First-principles data

| compound | space group | method | result |
|---|---|---|---|
| YSeBr | Pmmn | r²SCAN+rVV10 | energy separation to the next band at the valence band maximum 0.08 eV; smallest splitting between the lowest and next conduction bands near the conduction band minimum 0.00 eV; minimum VB1–VB2 splitting over states near the VBM 0.03 eV; absolute CBM offset between spin channels 0.00 eV; absolute VBM offset between spin channels 0.00 eV; mean valence-band hole mass parallel to the layers 0.55 m_e |
| MnCs2Te2 | Ibam | r²SCAN+rVV10 | energy separation to the next band at the valence band maximum 0.13 eV; smallest splitting between the lowest and next conduction bands near the conduction band minimum 0.10 eV; minimum VB1–VB2 splitting over states near the VBM 0.05 eV |
| NiCdBr4 | R-3m | r²SCAN+rVV10 | energy separation to the next band at the valence band maximum 0.00 eV; smallest splitting between the lowest and next conduction bands near the conduction band minimum 0.11 eV; minimum VB1–VB2 splitting over states near the VBM 0.00 eV |
| HfNI | Pmmn | r2SCAN meta-GGA | energy separation to the next band at the valence band maximum 0.25 eV; smallest splitting between the lowest and next conduction bands near the conduction band minimum 1.53 eV; minimum VB1–VB2 splitting over states near the VBM 0.20 eV; electron DOS effective mass m*de (limited, r2SCAN) 0.42 m_e |
| indium selenide chloride (InSeCl) | R3m | r²SCAN+rVV10 | energy separation to the next band at the valence band maximum 0.00 eV; smallest splitting between the lowest and next conduction bands near the conduction band minimum 2.88 eV; minimum VB1–VB2 splitting over states near the VBM 0.00 eV; larger of the average electron and hole effective masses 1.08 m_e |
| Li3BiS3 | P21/m | r²SCAN+rVV10 | energy separation to the next band at the valence band maximum 0.22 eV; smallest splitting between the lowest and next conduction bands near the conduction band minimum 0.04 eV; minimum VB1–VB2 splitting over states near the VBM 0.14 eV; average in-plane electron effective mass 0.23 m_e |
| InCaSeBr3 | P3m1 | r²SCAN+rVV10 | energy separation to the next band at the valence band maximum 0.00 eV; smallest splitting between the lowest and next conduction bands near the conduction band minimum 2.89 eV; minimum VB1–VB2 splitting over states near the VBM 0.00 eV; average in-plane electron effective mass 0.21 m_e |
| Cd4CsSb2I3 | P-4m2 | r²SCAN+rVV10 | energy separation to the next band at the valence band maximum 0.03 eV; smallest splitting between the lowest and next conduction bands near the conduction band minimum 0.74 eV; minimum VB1–VB2 splitting over states near the VBM 0.00 eV; absolute CBM offset between spin channels 0.00 eV; absolute VBM offset between spin channels 0.00 eV |